First-principles data

LiIn3GaP3TeS (Imm2), temperature: 300
functional: Boltzmann equation in PET-MAD, on a structure that the potential relaxed and DFT didn't
coherence (tunnelling) conductivity normalised to total κL at 300 K (BTE, MLIP force constants): 0.69 %
proportion of heat-carrying phonon scattering due to 4-phonon interactions at 300 K (Peierls-Boltzmann equation, machine-learning force field): 16.9 %
phonon mean free path at which the normalized cumulative κL reaches 0.5 (BTE with an MLFF, T = 300 K): 107.7 nm
lattice thermal conductivity κa at 300 K (Boltzmann transport, ML potential): 18.01 W m⁻¹ K⁻¹
MLIP-based phonon thermal conductivity in the b direction at 300 K from Boltzmann transport theory: 17.13 W m⁻¹ K⁻¹
c-axis lattice thermal conductivity at 300 K from the Boltzmann transport equation with a machine-learned potential: 4.03 W m⁻¹ K⁻¹

NiPtO3 (R3c)
functional: DFT (r2SCAN)
maximum magnetic moment on an individual atom: 1.58 μ_B
saturation magnetic polarisation Js: 0.00 T
energy of the lowest non-ferromagnetic order relative to the ferromagnetic state: -36 meV per magnetic atom